DFT results

According to HSE06-D3(BJ)//r2SCAN+rVV10, the reaction Mo(CO)6 → Mo(CO)5* + CO at a full inhibitor layer of (dimethylamino)trimethylsilane (bound by SiMe3(NMe2) + H* → SiC3H9* + C2H7N; 2.7 per nm²) on a-Al2O3 (7.2 OH/nm²) (1.11 nm² surface unit cell) (remark: not checked against measurements; from a constrained structure, not a true saddle; one patch of a glass that a learned potential made; the slab has a lower form) has a saddle-point energy relative to the isolated reactants of 1.53 eV and an activation energy from the adsorbed state of 2.24 eV.

According to transition-state theory with Eckart tunneling on ωB97M-V//ωB97X-D3(BJ), the gas-phase reaction of RuH2(PF3)3 with H2 giving the oxidative-addition product RuH4(PF3)3 (remark: this method missed its lab check on rates; in ωB97M-V at 300 °C it's limited by collisions, so only an upper bound; overstated, as the saddle lies below the reactants; may be far slower at low pressure) has a log10 k at 100 °C (high-pressure limit, k in cm³ molecule⁻¹ s⁻¹) of -8.8, a log10 k at 200 °C (high-pressure limit, k in cm³ molecule⁻¹ s⁻¹) of -8.8, a log10 k at 300 °C (high-pressure limit, k in cm³ molecule⁻¹ s⁻¹) of -8.7 and a log10 k at 400 °C (high-pressure limit, k in cm³ molecule⁻¹ s⁻¹) of -8.7.

According to harmonic transition-state theory on rev-vdW-DF2, CH3CCHCCH2* dissociation to CH2CCHCCH2* + H* on the RhAl(110) surface exposing both Al and Rh (remark: this method missed its lab check on barriers) has a 200 °C forward rate constant, log10(k/s⁻¹) of 9.6, a 300 °C forward rate constant, log10(k/s⁻¹) of 10.1, a 400 °C forward rate constant, log10(k/s⁻¹) of 10.5 and a log10 of the reverse reaction rate per site in s⁻¹ at unit coverages and 300 °C of 8.4.

According to harmonic transition-state theory on r2SCAN+rVV10//rev-vdW-DF2, the elementary step CH3N* + * → CH3* + N* on Rh(111) (remark: the same calculation in rev-vdW-DF2 missed its lab check on barriers; the slab's lower magnetic state isn't used) has a 200 °C forward rate constant, log10(k/s⁻¹) of -3.3, a 300 °C forward rate constant, log10(k/s⁻¹) of -0.4, a 400 °C forward rate constant, log10(k/s⁻¹) of 1.7 and a log10 of the reverse reaction rate per site in s⁻¹ at unit coverages and 300 °C of -0.2.

According to HSE06 ΔSCF on r2SCAN+rVV10 geometries, a C atom (in C2H9N2Si; bonded to 3 H and N; one of 2 alike) of the adsorbed product of the step N-SiH(NMe2)2* + NH3 → N-SiH(NH2)(NMe2)* + HNMe2 (earlier: SiH(NMe2)3 binds at N-H and loses NMe2 as HNMe2) on β-Si3N4(0001) with 6.0 NH2 and 6.0 NH per nm² (coverage 0.67 per nm²) (remark: not checked against measurements; the product may have lower forms) has a C 1s CLS (ref.: C bonded to 3 H and N in SiH(NMe2)3 gas) of -1.13 eV.

According to GGA-PBEsol, wz-Al0.67Sc0.33N with a cation-site La concentration of 16.7% (fully relaxed, one Al24Sc16La8N48 SQS, uniform switching through the layered hexagonal (P6_3/mmc) structure) (remark: the same calculation in r2SCAN+rVV10 missed its lab check; real films switch at far lower fields) has an intrinsic Ec from the steepest slope of the path (forward) of 19.6 MV/cm and an Ec,int from the path's maximum slope, backward direction of 21.4 MV/cm.

According to ωB97M-V/SMD//B3LYP-D4, the first transition state in the aqueous oxidation of the Si-C bond of Si(OSiH3)3-CH3 (a cluster model of a low-k organosilicate) by HO2⁻ (3 further explicit waters, etchant at 1 mol/L, multistep oxidation; at this point: Si-O forms) has a bond order (Wiberg) of the Si–C linkage to the departing fragment of 0.83, an IAO charge on the central Si atom of 1.79 e, a leaving-carbon IAO charge of -0.91 e and a Wiberg index of the developing Si···O bond of 0.11.

According to r2SCAN+rVV10, a C atom (in C2H5; bonded to 3 H and C) of reacted AlEt3 (split into C4H10Al (on Ge) and C2H5 (on Si)) on Si0.5Ge0.5(100)-(2×1) slab whose dimer atoms each carry one H (surface coverage 0.82 nm⁻²) (remark: one random arrangement of the alloy; other products may be lower) has a C–H bond length of 1.09 Å, an interatomic distance between bonded C atoms of 1.53 Å and a z − z(top heavy atom of the adsorbate-free surface) of 2.8 Å.

According to optB88-vdW//r2SCAN+rVV10, the reaction Cl* + H2 → H* + HCl on Cu(100), with half a layer of Cl in fourfold hollows (c(2×2)) (1.01 nm² cell) (remark: not checked against measurements) has a ΔEr for forming the adsorbed products from the non-interacting reactants of 0.81 eV, a reaction energy from the separated reactants to the separated products of 1.01 eV and an energy cost of desorbing the volatile by-product of 0.20 eV.

At the B3LYP-D4/C-PCM level, the TS2 structure on the W–O cleavage pathway of WO2(OH)-OWO2OH (a molecular model of WO3) reacting with NH3 in water (3 further explicit waters, etchant at 1 mol/L, a path on which the metal first binds the new group; at this point: W-O breaks) shows a W-O bond distance (bond to the leaving group) of 3.284 Å and an imaginary frequency magnitude of 46 cm^-1.

At the ωB97M-V//ωB97X-D3(BJ) level, the gas-phase dissociative electron attachment e⁻ + VCp2 → VCp + Cp⁻ (remark: not checked against measurements) shows a thermodynamic threshold energy at 0 K of 3.34 eV.

According to ωB97X-D3(BJ), gaseous CoF3⁺ (sextet, cation of: cobalt trifluoride) (remark: a ground state's spin is unsure) has a centre-to-ligand Co–F distance of 1.681 Å and an angle F-Co-F of 120 °.

At the ωB97M-V//ωB97X-D3(BJ) level, gaseous Co(CO)4 (name: tetracarbonylcobalt) shows a contribution of cobalt 3d atomic orbitals to the molecular orbital holding the excess electron in the relaxed anion of 57 %, a contribution of carbon 2p atomic orbitals to the molecular orbital holding the excess electron in the relaxed anion of 21 %, a contribution of oxygen 2p atomic orbitals to the molecular orbital holding the excess electron in the relaxed anion of 13 %, a contribution of carbon 2s atomic orbitals to the molecular orbital holding the excess electron in the relaxed anion of 5 % and a root-mean-square orbital radius r_rms of the excess electron (relaxed anion) of 1.5 Å.

At the r2SCAN meta-GGA level, a Ga atom (bonded to 4 O; 2.83 Å from the defect) at interstitial H (charge -1; as H on metal; nearest metals Zn at 1.7 Å, Zn at 1.7 Å, Ga at 2.8 Å, Zn at 3.0 Å and In at 3.1 Å) in amorphous In-Ga-Zn-O (In:Ga:Zn = 5:1:6) (remark: not checked against measurements; a learned potential made the glass; usually not the lowest form at this charge; without the cell's charged background, about 0.2 eV higher per unit of positive charge; with the core hole its sign may differ) shows a Ga 1s XPS binding energy shift (initial-state approximation) referenced to the mean of all Ga sites in the defect-free film of -0.11 eV and an initial-state Ga 1s core-level shift (CLS) from the same atom's binding energy in the pristine structure of -0.15 eV.

According to B3LYP-D4/C-PCM, the third transition state in the aqueous cleavage of the Si-N bond of Si(NH2)2F-NHSiH3 (a cluster model of silicon nitride) by OH⁻ with N(CH3)4⁺ (3 further explicit waters, etchant at 1 mol/L, its parts already together, associative path; at this point: Si-N breaks) has a Si-N bond distance (bond to the leaving group) of 2.422 Å and an imaginary frequency magnitude of 143 cm^-1.

According to LAK on r2SCAN geometries, an O atom (bonded to 3 Ga at 1.88 to 1.98 Å) in Ga2O3 in the amorphous state (sample 4, generated by quenching, no defect introduced) (remark: such values missed their lab check; a learned potential made the glass) has a ¹⁷O NMR quadrupolar coupling parameter C_Q of 6.37 MHz.

At the vdW-DF2 level, MeSH adsorbed on bare Mo(110) (coverage 0.89 per nm², reacted: split into CH3S (on Mo) and H (on Mo), 1 S-H bond opened) (remark: the same calculation in r2SCAN+rVV10 missed its lab check; other products may be lower) shows a reactive adsorption energy from the gas (negative if exothermic) of -2.44 eV.

According to rev-vdW-DF2, AlH(CH3)I(ads) → AlHI(ads) + CH3(ads) on mixed-terminated (Al/Sc) Al3Sc(111) (remark: this method missed its lab check) has a reaction barrier measured from the adsorbed reactant of 0.82 eV and a transition-state energy referenced to the vapour-phase reactant of -1.11 eV.

At the r2SCAN+rVV10 level, acetic acid adsorbed on bare RuO2(110) (coverage 0.85 per nm², intact) (remark: the slab's magnetism is unchecked; the slab's magnetism is probably much exaggerated; at best metastable, as a reacted form is lower in r2SCAN+rVV10) shows a Q_Bader(adsorbate), net of 0.07 e, an adsorption-induced work function change of -0.61 eV and a size of the Hirshfeld-partitioned spin moment on the adsorbed species of 0.00 μ_B.

At the HSE06 on r2SCAN+rVV10 geometries level, halite-type ZnO with calcium replacing 8.33% of the host cations (zero pressure, one Zn44Ca4O48 SQS) (remark: not checked against measurements) shows a VBM position with the wurtzite VBM as zero, anion-aligned of 0.07 eV and an E_CBM − E_CBM(wurtzite), aligned at the anions of 0.28 eV.

According to r2SCAN meta-GGA, the asymmetric 22.6° grain boundary (13 -11 3)/(7 13 -9) (Σ13) in CsCl-type NiAl has an interfacial excess volume per unit area of 0.29 Å, a min. Al-Al interatomic distance, d_min of 2.58 Å, a minimum Al-Ni internuclear distance of 2.25 Å and a min. Ni-Ni interatomic distance, d_min of 2.34 Å.

According to r2SCAN meta-GGA, Sn-doped polar orthorhombic Hf0.5Zr0.5O2 (Pca2₁) with Sn on 12.5% of cation sites (zero pressure, one Hf14Zr14Sn4O64 SQS) (remark: not checked against measurements) has an average high-frequency dielectric constant ε∞ of 4.82.

According to HSE06 on r2SCAN geometries, an In atom (bonded to 5 O at 2.02 to 2.48 Å) in amorphous In-Ga-Zn-O (In:Ga:Zn = 3:1:1) (sample 4, generated by quenching, no defect introduced) (remark: such values missed their lab check, which had only other elements; a learned potential made the glass) has a ¹¹⁵In NMR quadrupolar coupling parameter C_Q of -274 MHz.

At the ωB97M-V//ωB97X-D3(BJ) level, the gas-phase dissociative electron attachment e⁻ + ZnCl(NSi2H6) → Zn(NSi2H6)⁻ + Cl (remark: not checked against measurements) shows a thermodynamic threshold energy at 0 K of 2.42 eV.

At the LAK on r2SCAN geometries level, an In atom (neighbours O at 2.04, 2.07, 2.12 and 2.17 Å; nearest metal Zn at 2.95 Å; 2.57 Å from the defect) at an O vacancy (charge +1; the missing O was bonded to 4 In; nearest metals In at 2.0 Å, In at 2.3 Å, In at 2.4 Å, In at 2.6 Å and In at 3.7 Å) in amorphous In-Ga-Zn-O (In:Ga:Zn = 5:1:3) (remark: a learned potential made the glass; it may ionize in a larger cell; this form is never the stable one in HSE06) shows an atomic s spin population ρs in the PAW sphere of 0.001 electrons, a np↑ − np↓ within the atomic PAW sphere of 0.000 electrons and a d-projected spin population within the atomic PAW sphere of 0.001 electrons.

According to transition-state theory on r2SCAN+rVV10, the reaction Si-N + HF → Si-F + H-N of one molecule with one Si-N bond in Si-rich hydrogenated amorphous silicon nitride (a-SiN:H, 13 at.% H, Si52N56H16 supercell) (one representative bond, length 1.75 Å, reacting Si center with 1 H and 3 N neighbors, departing N with 3 Si at 108° and 125° relative to the bond) (remark: not checked against measurements; the glass is a bond-switching model; the attacked bond doesn't fully break; no tunnelling or back reaction) has a lg A at 25 °C (prefactor A in s⁻¹, incl. ZPVE contribution) of 12.6, a common logarithm of the rate constant in s⁻¹ at T = 400 °C, given a molecule neighboring the bond of 3.5, a log10 of the reaction rate per bond in s⁻¹ at 400 °C, in equilibrium with the gas at 1 bar of 0.5, a lg A at 400 °C (prefactor A in s⁻¹, incl. ZPVE contribution) of 12.2, a common logarithm of the rate constant in s⁻¹ at T = 900 °C, given a molecule neighboring the bond of 7.0 and a log10 of the reaction rate per bond in s⁻¹ at 900 °C, in equilibrium with the gas at 1 bar of 2.6.

At the harmonic transition-state theory on optB88-vdW//rev-vdW-DF2 level, the reaction cyclo[CH(SiCl2)CHCHCHCH]* → (Cp)* + SiCl2* on Si-terminated Mo3Si(110) (remark: the same calculation in rev-vdW-DF2 missed its lab check on barriers; the barrier may be far too high, as the path may not begin at the reactant's lowest pose) shows a 200 °C forward rate constant, log10(k/s⁻¹) of 4.0, a 300 °C forward rate constant, log10(k/s⁻¹) of 5.8, a 400 °C forward rate constant, log10(k/s⁻¹) of 7.1 and a log10 of the reverse reaction rate per site in s⁻¹ at unit coverages and 300 °C of 8.0.

At the transition-state theory on optB88-vdW//r2SCAN+rVV10 level, H2O adsorbed on a full inhibitor layer of acetic acid (bound by AcOH → C2H3O2* + ½ H2; 5.6 per nm²) on pristine TiN(100) (1.78 nm² slab cell, gas phase at 10 Pa) (remark: r2SCAN+rVV10 missed its lab check on layers' densities and losses) shows a log10(θ) at adsorption-desorption equilibrium for the intact molecule, 250 °C, reactions ignored of -5.3.

At the TASK on r2SCAN geometries level, 4H-SiC (space group P6₃mc) in which Bi replaces 2.78% of the C atoms (1.3×10²¹ cm⁻³) (periodic supercell, dopant charge state q = 0, h site next to 4 Si, undoped r2SCAN cell parameters, site point group 3m, SOC not included) (remark: not checked against measurements; another form is close in energy, and other methods may prefer it; the valence band edge is ill-defined) shows a calculated mean energy of the second-lowest majority-spin impurity band in the gap (above the valence band edge) of 0.69 eV, a calculated bottom of the second-lowest majority-spin impurity band in the gap (above the valence band edge) of 0.30 eV, a calculated top of the second-lowest majority-spin impurity band in the gap (above the valence band edge) of 0.990 eV, a filling of the second-lowest majority-spin impurity band in the gap of 100 %, a share on Bi of the second-lowest majority-spin impurity band in the gap of 31 % and a weight of the second-lowest majority-spin in-gap impurity band on the atoms neighboring Bi of 14 %.

At the ωB97M-V//ωB97X-D3(BJ) level, the gas-phase dissociative electron attachment e⁻ + AlMe2(iPr) → AlMe2⁻ + iPr (remark: not checked against measurements) shows a thermodynamic threshold energy at 0 K of 2.22 eV.

According to RPBE ΔSCF on r2SCAN+rVV10 geometries, a Cl atom (in Cl4Mo; bonded to Mo, and to Si of the surface; one of 2 alike) of reacted MoCl5 (split into Cl4Mo (on Ni and Si) and Cl (on Si)) on clean NiSi(010) (Pnma setting, b the shortest axis) (surface coverage 0.89 nm⁻²) (remark: its lab check passed, but had no case like this; the thin slab distorts; the surface is metastable, as it has a lower form; other products may be lower) has a Cl 2p3/2 binding energy (referenced to the Fermi level, calibrated to one measured line) of 198.99 eV.

At the r2SCAN+rVV10 level, acetylacetone (enol) adsorbed on 4H-SiC(0001), with one OH on each top Si atom (molecularly adsorbed at 1.02 per nm²) (remark: an idealized termination) shows a d_min(H···O) for O-H···O hydrogen bonds donated by the surface of 2.02 Å.